DFT results

Crystal, Symmetry, System, experimental value, Method, Result
Hf₃Ti₃CoSeS, P6̄, -, -, r2SCAN, density 9.598 g/cm³; average nearest-neighbour interatomic distance 2.569 Å; lattice parameter a 7.032 Å; c 3.430 Å; avg. NN distance at the Hf site (11 neighbors) 2.906 Å
MnRh₅Cu₂, I4/mmm, -, -, PBEsol, K0 234 GPa
CaCoGe, P4/nmm, at 9 GPa, -, r2SCAN, lattice parameter a 3.937 Å; c 6.513 Å; density 5.647 g/cm³; average nearest-neighbour interatomic distance 2.528 Å; shortest Ge nearest-neighbour distance 2.338 Å; maximum first-shell bond length around germanium 2.338 Å
MnCoPt₆Ni₆, Cm, -, -, PBEsol, avg. NN distance at the Mn site (12 neighbors) 2.602 Å
As₄GeS₈, F4̄3m, -, -, vdW-DF3-opt2, harmonic mean of the directional hole effective masses 0.651 mₑ; G_Hill 9.11 GPa; Hill-averaged Young's modulus 25.57 GPa; single-crystal elastic constant C11 52.58 GPa; single-crystal elastic constant C12 39.66 GPa
Sc3HfCo4, Pmmm, +0.75% biaxial strain in the (001) plane, -, BEEF-vdW, magnetic moment 0.18 μB/atom
Sc₂Zr₂Se₃S₃, Pm, -, -, HSE06, average volume per atom 23.0 Å^3/atom
GaSe (gallium(II) selenide), I4/mmm, -, "GaSe (phase not stated): formation enthalpy = -35 kcal/mol (298 K, combustion calorimetry)", RPA@r2SCAN, E_form -0.46 eV/atom